DD-PBE0 gives H_i in a-In-Al-O (In:Al = 2:1) (remark: a learned potential made the glass; leaves out levels buried in the valence band) a standard deviation over sites of the filled Kohn-Sham level of H (charge -1) of 0.21 eV.